Calculated properties

CaGa$_2$B$_2$O$_7$ (R$\bar{3}$c, #167); r2SCAN; m$_e$*: 0.56 m_0
Ag4In2SbAsSe8 (Cm); HSE06; m$_e$*: 0.48 m_0
Ca3SiN3 (R-3); PBEsol; m$_e$*: 1.65 m_0
LiCrBr$_4$ (P2/m, #10); r2SCAN; m$_e$*: 1.23 m_0
K$_2$PbW$_2$O$_8$ (R$\bar{3}$m, #166); HSE06; m$_e$*: 1.45 m_0
La2YGa3N6 (C2); vdW-DF; m$_e$*: 0.95 m_0
cotunnite-type CaH$_2$ (Pnma, #62); r2SCAN; m$_e$*: 0.73 m_0
SnCl2 (C2/m), sheet, 2 layers; r²SCAN+rVV10; m$_e$*: 0.85 m_0
CdZnSiGeAs$_4$ (I$\bar{4}$, #82); PBEsol; m$_e$*: 0.04 m_0
Mg2Zn3S4Se (I-4m2); optPBE-vdW; m$_e$*: 0.20 m_0
Cs$_6$GaBAs$_4$ (C2, #5); PBEsol; m$_e$*: 0.32 m_0
ZrS$_2$ (R$\bar{3}$m, #166), nanosheet, N = 4 layers; HSE06+D3; m$_e$*: 0.48 m_0
ZnBi2F12 (P-1); r²SCAN+D3(BJ)+SOC; m$_e$*: 0.81 m_0
Mg$_6$SeS$_2$Te$_3$ (P31m, #157); r²SCAN-L; m$_e$*: 0.26 m_0
Zr$_4$CuAu$_3$AlGa$_3$ (R3m, #160); r2SCAN (remark: doubtful: the gap is so narrow that the bands may be inverted); m$_e$*: 0.27 m_0
BaPbHfZrO6 (Cm); LDA (remark: doubtful); m$_e$*: 0.44 m_0
orthorhombic SiP$_2$ (Pnma, #62), nanosheet, 1-layer slab; rVV10; m$_e$*: 0.26 m_0
In$_2$Sb$_4$S$_8$ClF (Cm, #8); r²SCAN+D3(BJ); m$_e$*: 0.35 m_0
Au$_2$O$_3$ (Fdd2, #43); PBEsol; m$_e$*: 0.92 m_0
YBiO$_4$ (I4$_1$/amd, #141); HSE06; m$_e$*: 0.34 m_0
TlAu$_3$O$_6$ (C2/m, #12); LDA; m$_e$*: 1.39 m_0
Ba$_2$YInAg$_2$S$_2$Se$_4$ (C2/m, #12); rSCAN; m$_e$*: 0.24 m_0
Mg2Ge2PSbAs2 (C2); GLLB-SC; m$_e$*: 0.14 m_0
Pb$_2$CdSeTe$_2$ (P3m1, #156); r2SCAN (remark: doubtful); m$_e$*: 0.21 m_0